Simulation summary

Calculations on La3YBiSb3 [#38] with MVS yield a theoretical E_g of 0.00 eV.
Calculations on PtCu6Zn [#123] with r2SCAN yield a mean density of states in a window of roughly ±0.4 eV centred on E_F of 0.280 states/eV per atom.
With r2SCAN, we obtain for O_i[0] in Al2Ti2GeO9 [#12] (56-atom cell, μ_i = μ_i(pure element)) (remark: doubtful: the cell isn't fully relaxed) a defect formation enthalpy ΔH_f of 1.50 eV.
Calculations on the BaZnGa(0 1 0) surface [#62] (9.7 Å thick layer) with HSE06 yield a work function of 2.39 eV.
With r2SCAN, we obtain for SrHfB2C2 [P-3m1] a mean density of states in a window of roughly ±0.2 eV centred on E_F of 0.162 states/eV per atom.
With HSE06, we obtain for the CaAg2SnS4(1 0 0) surface [#121] (9.2 Å thick layer) a theoretical E_g of 2.40 eV.
With HSE06, we obtain for In_Ti in MgTiF6 (magnesium fluorotitanate) [#163] (sublattice concentration 1/6) a theoretical largest energy gap near the Fermi level of 6.141 eV, a theoretical HOMO-LUMO gap of 0.000 eV, a total magnetization of the cell of 1 Bohr magnetons and a largest single-site spin moment (m_max) of 0.139 Bohr magnetons.
Calculations on BaLaO [#129] with PBEsol (remark: doubtful: it relaxed to a cell whose proportions differ from the given one's by over 8%) yield a mean density of states in a window of roughly ±0.4 eV centred on E_F of 1.218 states/eV per atom.